First-principles data

PBEsol gives Fe replacing Al (Fe_Al) in Ti3W3Al2C4 (P-3m1) (25% Fe) a DOS within ~0.4 eV of EF of 0.410 states/eV per atom, a degree of spin polarisation around EF of -3.39 %, a total spin moment per cell of 1.559 μB and a largest on-site spin moment of 1.851 μB. LDA predicts that the CuPt-ordered Ga2PAs (11-20) surface (R3m) (6.0 Å film) has a CBM depth below vacuum of 4.95 eV. LDA gives a sheet of GeP (C2/m) (3 layers) an E_vac − E_VBM of 4.98 eV. MACE-MPA-0 (machine-learned potential) predicts that RhCoNi3 (Imm2) has a polycrystalline transverse sound velocity of 3.271 km s⁻¹ and a Debye temperature from elastic constants of 478.2 K. LDA gives CsHfBr3 (P6_3/mmc) (remark: doubtful: it includes the strain energy of another functional's geometry) a ΔEf of -1.61 eV/atom. PBE predicts that Br replacing S (Br_S) in a sheet of MoSTe (1 in 12) has a unit-cell edge length a of 3.382 Å, a height difference Δz between the highest and lowest atoms of 3.666 Å, a mean dopant-site bond length (CN = 3) of 2.674 Å and a ΔA_atom/A_atom of 1.236 %. PBEsol+SOC gives Zr3C2 (R-3c) a DOS within ~0.4 eV of EF of 0.625 states/eV per atom. PBEsol predicts that P replacing C (P_C) (site 3 of 6) in HfSiC2 (P3m1) (16.7% P) (remark: doubtful) has a total spin moment per cell of 0.086 μB and a largest on-site spin moment of 0.024 μB. PBEsol predicts that the (10-10) surface of CrMn3Te4 (P-3m1) (10.7 Å film) (remark: not the ground state) has a largest on-site spin moment of 3.677 μB. PBE predicts that the (100) surface of Ga2InPAs2 (I-4m2) (6.1 Å film) has an E_vac − E_VBM of 4.88 eV. optB88-vdW predicts that the (110) surface of 3C-SiC (F-43m) (15.4 Å film, hydrogen-capped) has a surface energy referenced to the bulk and molecular H2 of 0.014 J m-2. r2SCAN gives Zn2Cd2S3Se (Amm2) an E_mix (ref. Zn4S3Se and Cd4S3Se, both Amm2) of 16.77 meV atom⁻¹. PBEsol predicts that the (100) surface of Si5C (I-4m2) (5.4 Å film, hydrogen-capped) has a computed Eg (direct) of 0.193 eV. HSE06 predicts that SiGe2N4 (P2_1/m) has a computed max. energy gap near EF of 4.516 eV and a computed highest occupied to lowest unoccupied eigenvalue gap of 4.516 eV. PBE+D3(BJ) predicts that SnGeS4 (I41/a) has a density of 3.716 g cm⁻³, an average nearest-neighbour interatomic distance of 2.278 Å, a unit-cell edge length a of 5.131 Å, a cell length c of 21.70 Å, an average nearest-neighbor distance around Ge (CN = 4) of 2.247 Å and an average nearest-neighbor distance around Sn (CN = 4) of 2.432 Å. LDA gives a neutral S interstitial in Sn6S3SeTe2 (P-1) (24-atom cell, from the pure elements) a ΔEf of 1.61 eV. PBEsol predicts that Fe replacing Ti (Fe_Ti) in a sheet of TiSSe (14.3% Fe) has a height difference Δz between the highest and lowest atoms of 3.140 Å, a mean dopant-site bond length (CN = 6) of 2.358 Å and a ΔA_atom/A_atom of -2.909 %. PBE+D4 predicts that the (101) surface of bismuth oxytelluride (Bi2O2Te) (I4/mmm) (3.8 Å film) has an E_surf of 0.66 J m-2. MACE-MPA-0+D3(BJ) (machine-learned potential) predicts that lithium sodium carbonate (NaLiCO3) (C2/m) has a highest Γ-point phonon frequency of the simulation cell of 1415 cm^-1. PET-OMAD-S (machine-learned potential) predicts that S replacing Se (S_Se) (next to 6 Sb) in GeSb2Se4 (R3m) (1 in 16) (remark: doubtful: it includes the strain energy of another functional's geometry) has a substitution energy of 0.01 eV. PBEsol predicts that the RuCo4 (001) surface (C2/m) (10.5 Å film) has an average nearest-neighbour interatomic distance of 2.417 Å, a slab thickness d between the centres of the outermost atoms of 9.327 Å and a minimum nearest-neighbour distance of 2.403 Å. PBEsol predicts that Mg4Sn2SiGeN8 (P1) has an electron band mass of 0.23 m_0. PBEsol gives a neutral vacancy on the Te sublattice (V_Te) in Cd4TeSe3 (P-43m) (32-atom cell, from the pure elements) (remark: doubtful) a ΔEf of 2.49 eV. PBEsol predicts that the (110) surface of chalcopyrite CuInSe2 (I-42d) (8.3 Å film) (remark: doubtful: it includes the strain energy of another functional's geometry) has an E_surf of 0.41 J m-2. LDA gives Ni2CuZn (Fm-3m) (remark: doubtful: it includes the strain energy of another functional's geometry) a ΔEf of -0.13 eV/atom. Measurements on bulk AlAs (F-43m) find a band gap of 2.16 eV (approximate). HSE06@PBE predicts that the (110) surface of aluminum arsenide (AlAs) (8.1 Å film) has a computed band gap Eg of 1.83 eV. PBE gives a neutral vacancy on the O sublattice (V_O) (site 4 of 4) in Y2TaNbO8 (C2) (24-atom cell, from the pure elements) a ΔEf of 6.11 eV. PBEsol predicts that a neutral vacancy on the Si sublattice (V_Si) in Ni3RuSi8 (Pm-3m) (24-atom cell, from the pure elements) has a ΔEf of 2.03 eV. PBEsol gives the delafossite PdCoO2 (11-20) surface (5.6 Å film) an E_surf of 1.74 J m-2. PBE gives the (100) surface of YTiSi (P4/nmm) (6.1 Å film) a work function Φ of 3.52 eV. PBE+D3(BJ) predicts that a 2D slab of InSb3Te6 (Cm) (1 layer) (remark: doubtful) has an E_vac − E_VBM of 4.86 eV. rVV10 gives TaMoSe3Te (P3m1) a unit-cell edge length a of 3.488 Å and a cell length c of 13.30 Å.